Calculated properties

## an O vacancy near the interface of SiO2 on the polar faces of 4H-SiC, 2.6 Å into the amorphous SiO2 from interface 2, the C face, (000-1), of 4H-SiC against SiO2, total charge 0, reaction: Si-Si + H2 → Si-H + H-Si
r²SCAN results
remark: one path at one site in one model; not checked against measurements
energy of the initial state relative to the neutral site alone and H2 in the gas: 0.04 eV
energy of the transition state relative to the neutral site alone and H2 in the gas: 2.05 eV
energy of the final state relative to the neutral site alone and H2 in the gas: -1.27 eV

## an O vacancy near the interface of SiO2 on Si(110), 0.7 Å into the amorphous SiO2 from interface 1, total charge 0, reaction: Si-Si + H2 → Si-H + H-Si
RPBE results
remark: one path at one site in one model; may include a change elsewhere in the stack; not checked against measurements
energy of the initial state relative to the neutral site alone and H2 in the gas: 0.67 eV
energy of the transition state relative to the neutral site alone and H2 in the gas: 2.19 eV
energy of the final state relative to the neutral site alone and H2 in the gas: 0.03 eV

## an O vacancy near the interface of amorphous La2O3 on amorphous SiO2, 2.4 Å into the amorphous La2O3 from interface 1, total charge 0, reaction: the O vacancy + H2 → 2 H on its cations
r²SCAN results
remark: one path at one site in one model; the start was held apart, and is no minimum; a lower spin state wasn't relaxed; not checked against measurements
energy of the initial state relative to the neutral site alone and H2 in the gas: 0.14 eV

## a regular Si-O bond near the interface of amorphous SiO2 on β-Ga2O3(-201), 1.7 Å into the amorphous SiO2 from interface 1, total charge 0, reaction: Si-O + H2 → Si-H + H-O
RPBE results
remark: one path at one site in one model; the bonds that change differ from those named; an end point may not be fully relaxed; the reactants have a lower arrangement; not checked against measurements
energy of the initial state relative to the neutral site alone and H2 in the gas: 1.13 eV

## regular Al–O bond near the a-Al2O3/SnO(001) interface, 1.5 Å into the amorphous Al2O3 from interface 1, total charge 0, reaction: Al-O + H2 → Al-H + H-O
HSE06+D3(BJ) results
remark: one path at one site in one model; not checked against measurements
energy of the initial state relative to the neutral site alone and H2 in the gas: 0.23 eV
energy of the transition state relative to the neutral site alone and H2 in the gas: 0.62 eV
energy of the final state relative to the neutral site alone and H2 in the gas: 0.00 eV

## oxygen vacancy (V_O) in the vicinity of the HfO2/Si(001) interface, 6.5 Å into the amorphous HfO2 from interface 1, the upper (001) face of Si against HfO2, total charge 0, reaction: the O vacancy + H2 → 2 H on its cations
HISS results
remark: one path at one site in one model; the start was held apart, and is no minimum; the H2 is bound to the site; not checked against measurements
energy of the initial state relative to the neutral site alone and H2 in the gas: 0.77 eV

## near-interfacial oxygen vacancy in the Al2SiO5/GaN(0001) system, 3.0 Å into the amorphous Al2SiO5 from interface 1, the Ga face, (0001), of GaN against Al2SiO5, total charge 0, reaction: the O vacancy + H2 → 2 H on its cations
r²SCAN results
remark: one path at one site in one model; may include a change elsewhere in the stack; not checked against measurements
energy of the initial state relative to the neutral site alone and H2 in the gas: 0.42 eV
energy of the transition state relative to the neutral site alone and H2 in the gas: 1.22 eV
energy of the final state relative to the neutral site alone and H2 in the gas: -0.13 eV